Computed values

At the r²SCAN with spin–orbit coupling level, AgHgVO4 in C2 shows an undoped thermopower at 900 K with ∇T along the direction of best electrical conduction of -54 uV/K, a Seebeck coefficient α without doping (second most conductive axis, T = 900 K) of -101 uV/K and an undoped Seebeck coefficient along the third-best conducting direction at 900 K of -578 uV/K. At the DFT (r2SCAN) level, Ba$_2$Hf$_7$O$_{16}$ in No. 148 shows a d$_{NN}$(Hf–O) of 2.04 Å and a d$_{NN}$(Ba–O) of 2.67 Å. According to r²SCAN+rVV10, Cs$_2$Nb$_3$O$_5$Cl$_7$ in No. 15 has an average phonon frequency of the Cs atoms of 56 cm^-1, an average phonon frequency of the Nb atoms of 240 cm^-1, an average phonon frequency of the O atoms of 419 cm^-1 and an average phonon frequency of the Cl atoms of 168 cm^-1. At the DFT (r2SCAN) level, Zr$_2$NiRuBi$_2$ in No. 122 (calculated at 600 K) shows a 50% quantile of the κ$_L$-weighted phonon frequency distribution for a 100 nm grain size of 62 cm^-1 and a 90% quantile of the κ$_L$-weighted phonon frequency distribution for a 100 nm grain size of 148 cm^-1. At the r²SCAN+U level, CoInF$_6$ in No. 2 shows a Co root mean square displacement (1D RMSD) at 298 K of 0.093 Å, an In root mean square displacement (1D RMSD) at 298 K of 0.097 Å and a F root mean square displacement (1D RMSD) at 298 K of 0.127 Å. According to DFT (r2SCAN), Ca2ScSbO6 in P21/c has a wavenumber of the highest-lying longitudinal polar phonon of 752 cm^-1. At the hybrid DFT (HSE06) level, RhAsSe in No. 198 shows an electronic dielectric constant of 16.6, a refractive index of 4.07, a Δn of 0.000, a below-gap reflectance of 0.367 and an α$_e$ of 10.6 Å³ per formula unit. At the HSE06 with spin–orbit coupling level, holes in orthorhombic perovskite SrSnO$_3$ in No. 62 shows a peak relaxation-time-normalized power factor at 300 K of 19 ×10¹⁰ W/(m K² s), a peak relaxation-time-normalized power factor at 600 K of 37 ×10¹⁰ W/(m K² s) and a peak relaxation-time-normalized power factor at 900 K of 44 ×10¹⁰ W/(m K² s).